Al(CH3)2F adsorbed on the Mo(111) surface
functional: rev-vdW-DF2
zero-point energy change on adsorption: -0.01 eV
net Bader charge on the adsorbate: -0.30 e
work function change on adsorption (one adsorbate per 1.2 nm²): -0.31 eV
highest harmonic wavenumber of the adsorbate: 2973 cm-1